the reaction Ni(tmeda)* + O* → Ni(CH3N(CH3)CH2CHN(CH3)CH3)* + OH* on Ni(111) (tmeda: tetramethylethylenediamine) was studied in harmonic transition-state theory on rev-vdW-DF2 (remark: this method missed its lab check on barriers), where its log10 kb (s⁻¹ per site, unit coverages) at 300 °C equals 3.6. Within harmonic transition-state theory on rev-vdW-DF2, the reaction Cu(dmap)* → Cu* + dmap* on Al-terminated θ-CuAl2(001) (dmap: 1-dimethylamino-2-propoxide) (remark: this method missed its lab check on barriers; the surface itself rearranges; the saddle has no imaginary mode on a rigid slab) is found to have a log10 kb (s⁻¹ per site, unit coverages) at 300 °C of 7.8.